Calculated properties

We ran PBEsol on a (101)-oriented surface of AlBaSiF (P4/nmm, No. 129) (thickness t = 11.5 Å) and found that its surface formation energy is 0.67 J m⁻².

When a (10$\bar{1}$0)-oriented surface of Ni$_{3}$Pt$_{2}$Co (P$\bar{3}$m1, No. 164) (thickness t = 4.6 Å) is calculated with PBEsol, the work function φ is 5.23 eV.

We ran LDA on a Pb atom occupying an In lattice site in SnInZr$_{2}$ (P4/mmm, No. 123) (substitution level 1/8) and found that its density of states within about 0.4 eV of the Fermi energy is 0.584 states/eV per atom.

We ran r2SCAN on a (100)-oriented surface of BiNiO$_{4}$ (I4$_{1}$md, No. 109) (thickness t = 10.0 Å) and found that its highest spin moment of any atom is 1.161 μ_B.

When ordered Mg$_{0.5}$Cd$_{0.5}$TiN$_{2}$ (Pc, No. 7) is calculated with HSE06, the E$_{f}$ is -1.11 eV/atom.

When Al$_{2}$Ga$_{4}$P$_{5}$As (P3m1, No. 156) is calculated with PBEsol, the theoretical largest energy gap near the Fermi level is 1.165 eV and the theoretical energy gap between occupied and unoccupied states is 1.165 eV.

When Sb$_{2}$TaVO$_{8}$ (Cm, No. 8) is calculated with MACE-MPA-0 (machine-learned potential) (remark: doubtful: the cell and its end members may not have kept one structure), the excess enthalpy over a mechanical mixture of Cmc21 SbVO$_{4}$ and Cmc21 SbTaO$_{4}$ is 3.260 meV/atom.

We ran LDA on Ni$_{3}$Sb$_{2}$As$_{2}$ (P2$_{1}$/c, No. 14) and found that its theoretical band gap is 0.00 eV.